GaAl2As3 in P3m1 was studied in PBEsol, where its theoretical bandgap equals 1.1 eV.
Au2Se3 (gold(III) selenide) in Fdd2 was studied in PBEsol, where its average volume per atom equals 23 Å³ per atom.
Mn3Co3AsP2 in P-62m ([1-100], [11-20] shear strain component = +6.75%) was studied in PBE, where its total magnetic moment per atom equals 1.0 μB/atom.
Sn2CSi5 in Cmm2 was studied in PBEsol, where its average volume per atom equals 20 Å³ per atom.
Within PW91, Hf2S (dihafnium sulfide) in P63/mmc is found to have a theoretical bandgap of 0.0 eV.
Mo (molybdenum) in Im-3m (biaxial ε∥ = -0.75%, (001) plane) was studied in PET-OMat-S (machine-learned potential), where its total energy per atom referenced to zero strain equals 2.712 meV/atom and its average in-plane stress (σxx + σyy)/2 (tensile > 0) equals -3.707 GPa.
CuC5N3H4S in P21 (biaxial ε∥ = +1%, (001) plane) was studied in optB88-vdW (remark: doubtful), where its directionally averaged hole effective mass (harmonic mean) equals 1.303 m0.
Within GFN1-xTB (tight binding), Al2GaP2As in P3m1 (uniaxial strain ε = +2% along [11-20]) is found to have a total energy per atom referenced to zero strain of 2.447 meV/atom and a uniaxial stress (tension positive) of 1.768 GPa.
CoP in Pnma was studied in PW91, where its density of electronic states g(E) within roughly 0.2 eV on either side of the Fermi level equals 0.513 states/eV per atom.
PtGe in F-43m was studied in RPBE, where its density of electronic states g(E) within roughly 0.2 eV on either side of the Fermi level equals 0.455 states/eV per atom, its average Fermi velocity equals 8.865 10⁵ m/s and its c44 equals 1.65 GPa.
rock-salt NbC in Fm-3m was studied in rev-vdW-DF2, where its density of electronic states g(E) within roughly 0.2 eV on either side of the Fermi level equals 0.370 states/eV per atom and its average Fermi velocity equals 8.024 10⁵ m/s.
Cu2Al2S3Se in C2 was studied in PET-OMat-S (machine-learned potential) (remark: without LO-TO splitting), where its ω_max(Γ) equals 420 cm^-1.
Mn2TeO6 in P42/mnm (-1% uniaxial strain along [110]) was studied in PBEsol, where its total magnetic moment per atom equals 0.7 μB/atom.
Within r2SCAN, H4MnO2BrCl in Cm (+1.5% uniaxial strain along [010], other dimensions held) is found to have a total magnetic moment per atom of 0.6 μB/atom.
Within r2SCAN, Mo6C5 in C2/m is found to have a density of electronic states g(E) within roughly 0.4 eV on either side of the Fermi level of 0.418 states/eV per atom.
SbFeO3 in R3c (nonmagnetic calculation) was studied in LDA (remark: doubtful), where its energy relative to the ferromagnetically initialized state equals -28.69 meV per Fe atom.
KLaSn2O6 in P4/mmm was studied in CHGNet 0.3.0 (machine-learned potential), where its average volume per atom equals 14 Å³ per atom.
Hf4C3N in Pm-3m was studied in PBEsol, where its E_form equals -1.3 eV per atom.
TaSTe in P-6m2 was studied in optB88-vdW, where its density of electronic states g(E) within roughly 0.2 eV on either side of the Fermi level equals 1.078 states/eV per atom.
MnP-type nickel monosilicide was studied in PBEsol, where its maximum distance from Ni to its first-shell neighbors equals 2.660 Å.
Within HSE06@PBE, α-Al2O3 in R-3c (-3.6% biaxial strain in the (0001) plane) is found to have a theoretical minimum direct energy gap of 8.352 eV. In experiments on unstrained Al2O3 (α, R-3c), the band gap is 8.7 eV (single crystal).
Within PBE+D3(BJ), WMo3S8 in Imm2 (biaxial ε∥ = +1.5%, (010) plane) is found to have a directionally averaged hole effective mass (harmonic mean) of 0.639 m0, a total energy per atom referenced to zero strain of 6.447 meV/atom and an average in-plane stress (σxx + σyy)/2 (tensile > 0) of 4.090 GPa.
Cr3Fe3Ga2 in Amm2 (fixed Cr3Fe3Sn2 cell) was studied in PBEsol, where its theoretical bandgap equals 0.0 eV.
Within HSE06@PBE, In3Ga5TeSe7 in Cm is found to have a theoretical minimum direct energy gap of 1.097 eV.